Calculations on Li2Ti4O9 in C2/m with r²SCANh yield a static relative permittivity of 17.2.
Calculations on LaRhCd3 in P2_1/m with r²SCAN yield a density ρ of 8.50 g/cc, a signed distance to the hull of all other phases (positive above) of 27 meV per atom, an E_coh of 2.96 eV/atom and a DOS at the Fermi level of 0.39 per eV per atom.
Calculations on Nd2O2Se in P-3m1 with an optimally tuned hybrid (PBE-based) (remark: 4f levels left out) yield a computed energy difference ΔEg between the smallest direct and fundamental band gaps using the optimally tuned (OT) hybrid of 0.47 eV, a tuned short-range exact-exchange mixing parameter of 35.3 % and a quadratic spread of the Wannier function used to tune the functional of 2.49 Å².
With linear response in r²SCAN, we obtain for Ta4SnC2 in Cmcm a r2SCAN electron-phonon coupling strength of 0.65.
With a learned potential, in random cells that it relaxed and DFT didn't, we obtain for Mg2ZnAs2 in P3m1 (pair: Mg Zn) an E_ord (MLIP energies, cells relaxed with the MLIP and not DFT) of 56 meV per atom.
With Meep, on r²SCAN with the gap of HSE06, we obtain for Ba2ZnO3 in C2/c a zone efficiency of a planar lens at 365 nm of 59.4 %.
Calculations on the (001) surface of Ag2HgGeS4 in I-42m with r²SCAN yield a specific surface energy of 0.30 J/m².
Calculations on NaGaTe2 in I4/mcm with r²SCAN+rVV10 yield a largest eigenvalue of κ_lat (r2SCAN, phonon BTE, T = 300 K) of 2.10 W/(m·K).
With HSE06, we obtain for SnGe2O6 in C2/c an average volume per atom of 13.4 Å3/atom.
With r²SCAN, we obtain for YHf2N3 in P-3m1 a room-temperature resistivity of 15.2 micro-ohm cm.
With r²SCAN, we obtain for the (101) surface of YRh3Si2 in Imma a work function of 4.52 eV.
With r²SCAN+rVV10, we obtain for Mg3Hg2Se5 in C2 an average volume per atom of 27.1 Å3/atom.
Calculations on BaPb in Cmcm with r²SCAN yield a density ρ of 6.85 g/cc, a signed distance to the hull of all other phases (positive above) of -56 meV per atom, an E_coh of 3.22 eV/atom and a DOS at the Fermi level of 0.28 per eV per atom.
Calculations on PrAlO3 in R-3c (temperature: 300) with HSE06 yield a largest principal value of the lattice thermal conductivity tensor at 300 K (HSE06, phonon BTE) of 9.93 W/(m·K), an isotropic average of κl at 300 K in the absence of isotopic disorder (HSE06 Boltzmann transport calculation) of 7.88 W/(m·K), a fractional four-phonon scattering rate Γ4/Γ_tot of heat-carrying phonons at 300 K from the HSE06 Boltzmann transport equation (BTE) of 11.2 %, a thermal-conductivity-weighted median phonon mean free path at 300 K from HSE06 BTE calculations of 4.3 nm, a lattice contribution to the a-axis thermal conductivity at 300 K (HSE06 + BTE) of 6.85 W/(m·K) and a κph,b (300 K, HSE06 BTE) of 6.85 W/(m·K).
With r²SCAN+rVV10, we obtain for monoclinic NaSbS2 an incompressibility of 30 GPa.
With r²SCAN+rVV10, we obtain for La3ZnSi2 in Cmcm an average volume per atom of 26.2 Å3/atom.
Calculations on the (120) surface of orthorhombic ZnSiN2 in Pna21 with r²SCAN yield a specific surface energy of 2.22 J/m².
With r²SCAN+U, we obtain for Ca2Co(SO3)3 in P-1 (remark: the magnetic order is undecided) a maximum magnetic moment on an individual atom of 2.61 Bohr magnetons, a magnetic polarization J of 0.18 T and an energy by which FM order is favored over the best competing order of -1 meV per magnetic atom.
With HSE06, we obtain for YbBr2 in Pbcn a computed min. direct gap of 3.14 eV.
Calculations on half-Heusler MgNiSb in F-43m with r²SCAN yield a transparency bandwidth above the lowest plasmon energy of 0.00 eV, a hyperbolic bandwidth of 0.00 eV, a chroma in the L*a*b* color space of 42, a color coordinate L* of 51.7, a CIELAB red–green component of 37 and a CIE b* of -20.
Calculations on LuTa7O19 in P-6c2 with r²SCANh yield an ε_inf of 4.76, a lowest optical phonon frequency at Γ of 42 cm⁻¹ and a maximum phonon frequency ω_max at Γ (with NAC) of 1008 cm⁻¹.
With HSE06, we obtain for Ti3SnO8 in Cmmm an average volume per atom of 10.7 Å3/atom.
Calculations on urea (CH4ON2) in P-42_1m with at 0 K, r²SCAN yield a largest component of the clamped Pockels tensor of 0.43 pm/V, a maximum n³r (clamped) of 1.4 pm/V and a maximum clamped n³r/ε (ε along the applied field) of 0.46 pm/V.
With HSEsol, we obtain for fergusonite LaNbO4 in C2/c an ε_inf of 4.28, a lowest optical phonon frequency at Γ of 116 cm⁻¹ and a maximum phonon frequency ω_max at Γ (with NAC) of 849 cm⁻¹.
With r²SCAN, for the best-conducting or the mean polarisation, we obtain for Hf2Te in C2/m (remark: above a zero of ε1 at 1.43 eV that is too damped to count) a lowest plasmon energy (best-conducting or mean polarization) of 18.55 eV.
Calculations on Ti8Nb in P6/mmm with r²SCAN+rVV10 yield a shear modulus of 49 GPa and a Young's modulus of elasticity of 128 GPa.
With r²SCAN, we obtain for AgCuCdSiSe4 in I-4 a density ρ of 5.44 g/cc, a signed distance to the hull of all other phases (positive above) of 12 meV per atom and an E_coh of 3.28 eV/atom.
Calculations on perovskite NdRhO3 in Pnma with r²SCAN with the gap of HSE06, with independent particles yield an extinction coefficient k of the film at 193 nm of 0.93 and a refractive index n of the film at 193 nm of 2.43.
Calculations on ThCo2Al10 in Cmcm with r²SCAN yield a shear modulus of 72 GPa and a Young's modulus of elasticity of 179 GPa.
With r²SCAN+rVV10, we obtain for Ca3CdTe4 in P-43m a hydrostatic piezoelectric charge coefficient of 0.0 pC/N, a max. piezoelectric shear coefficient d_shear of 32.32 pC/N and a maximum thickness-shear electromechanical coupling coefficient k² of 9.8 %.
Calculations on wurtzite-stannite Cu2CdGeS4 with Boltzmann equation in r²SCAN yield a coherence fraction κC/(κP + κC) at 300 K from r2SCAN BTE calculations of 3.00 %, a lattice thermal conductivity anisotropy ratio κ_max/κ_min at 300 K (BTE, r2SCAN) of 1.27, a r2SCAN BTE phonon thermal conductivity κph in the direction of poorest heat conduction at 300 K of 3.88 W/(m·K), a mean fractional phonon linewidth at T = 300 K from r²SCAN Boltzmann transport calculations of 2.70 % and a r2SCAN direction-averaged lattice thermal conductivity κL at 300 K of 4.52 W/(m·K).
With HSE06, we obtain for Be2GeSiP4 in I-4 a computed min. direct gap of 1.91 eV.